{"compound": "pristine C54-TiSi2(001)", "system": "reaction HfCl4 → HfCl4* (between the inhibitors) at a full inhibitor layer of bis(dimethylamino)dimethylsilane (bound by SiMe2(NMe2)2 → SiC4H12N* + C2H6N*; 1.3 per nm²), 1.57 nm² cell, gas at 10 Pa", "method": "transition-state theory on optB88-vdW//r²SCAN+rVV10", "remark": "not checked against measurements; from a constrained structure, not a true saddle; the slab has a lower form; the top may be a constrained point on the way into the layer; with estimated vibrations", "lg(r_net / s⁻¹) per site, competing pathways excluded, T = 150 °C": 2.1, "lg(r_net / s⁻¹) per site, competing pathways excluded, T = 250 °C": 1.6, "lg(r_net / s⁻¹) per site, competing pathways excluded, T = 350 °C": 1.3}
{"compound": "2H-phase MoS2 (P63/mmc) with 12.5% substitution of Ta for Mo (dopant density 2.3×10²¹ cm⁻³)", "system": "bulk layered crystal, periodic array of neutral dopants, at the undoped r2SCAN+rVV10 lattice, no spin-orbit coupling", "method": "r²SCAN on r²SCAN+rVV10 geometries", "remark": "the same calculation in HSE06 missed its lab check", "optical effective mass along c of the undoped host in the rigid-band approximation at the same hole concentration [m₀]": 1.17, "optical mass for E ⊥ c in the rigid-band model of the undoped crystal at matched hole density [m₀]": 0.885}
{"compound": "Si-terminated C11b MoSi2(101) with a flat, clean surface", "system": "cut with its top layer 0.99 Å above the next (Mo) layer, primitive surface cell", "method": "LAK + Boltzmann transport", "remark": "the same calculation in r2SCAN missed its lab check on pure metals", "1 - p (0 for a specular surface)": 0.561, "one surface's contribution to (ρ − ρ_0)d in a thick film, averaged over all current directions [μΩ cm nm]": 71.35, "Δρ·d per surface, thick-film limit, I ∥ [010] [μΩ cm nm]": 3.49, "Δρ·d per surface, thick-film limit, I ∥ [10-1] [μΩ cm nm]": 136.28, "diffuse scattering fraction 1 - p before relaxation (0 for specular scattering)": 0.562, "dρ/d(1/t) per surface in the thick-film limit for specularity parameter p = 0 [μΩ cm nm]": 127.16}
{"compound": "the reaction NH* + O* → OH* + N* on Mo(111)", "method": "harmonic transition-state theory on RPBE//rev-vdW-DF2", "log₁₀(k_1/s⁻¹), forward step, per site with θ = 1 for each adsorbed reactant, T = 200 °C": 9.4, "log₁₀(k_1/s⁻¹), forward step, per site with θ = 1 for each adsorbed reactant, T = 300 °C": 10.0, "log₁₀(k_1/s⁻¹), forward step, per site with θ = 1 for each adsorbed reactant, T = 400 °C": 10.4, "log10 of the backward rate constant in site⁻¹ s⁻¹ at 300 °C and unit coverages": 9.6}